{"compound": "Y₇IrV₈O₃₂", "space_group": "I-4", "method": "r2SCANh", "theoretical band gap [eV]": 1.80}
{"compound": "pyrochlore holmium titanate", "method": "DFT-r2SCAN", "volume [Å³ per atom]": 11.6}
{"compound": "Ba₃Bi₂Te₂S₄", "space_group": "R-3m", "method": "DFT-HSE06", "theoretical band gap [eV]": 1.12}
{"compound": "(011)-oriented ThCu₅Sn surface", "space_group": "Pnma", "method": "RPBE", "adsorption energy of O by RPBE [eV]": -1.50, "adsorption energy of OH by RPBE [eV]": -1.63, "adsorption energy of O less that of OH by RPBE [eV]": 0.13}
{"compound": "GdScO₂", "space_group": "R-3m", "method": "DFT-r2SCAN", "largest atomic moment [μB]": 7.02, "magnetisation [T]": 0.00, "size of the spin polarisation at Fermi level [%]": 0.00, "lead of parallel spins over the best other order [meV per magnetic atom]": -28}
{"compound": "ordered Ge₀.₅Si₀.₅S₂", "space_group": "P2₁/c", "method": "r2SCAN+rVV10", "density [g/cm³]": 2.62, "energy above competing phases [meV/atom]": 11, "cohesive energy [eV/atom]": 4.10}
{"compound": "Cs₂CdTe₂", "space_group": "Ibam", "method": "r2SCANh", "energy of formation [eV per atom]": -1.14}
{"compound": "Na₃MoN₃", "space_group": "Cc", "method": "DFT-r2SCAN", "density [g/cm³]": 3.26, "energy above competing phases [meV/atom]": -57, "cohesive energy [eV/atom]": 3.86}